Simulation summary

O_As near the Al$_2$O$_3$/As-terminated In$_{0.5}$Ga$_{0.5}$As(001) interface, 7.3 Å into the In$_{0.5}$Ga$_{0.5}$As from interface 1, the upper As-terminated (001) face of In$_{0.5}$Ga$_{0.5}$As against Al$_2$O$_3$, site bonded to 2 Ga + 2 In | HSE06 (remark: one site in one model; one charge is only metastable; this method missed its lab check) | vertical level above valence band of In0.5Ga0.5As (charge 0 to +1) 0.33 eV | relaxation energy after the vertical transition (charge 0 to +1) 0.51 eV | mass-weighted displacement ΔQ between the charge states (+1/0) 5.3 amu^½ Å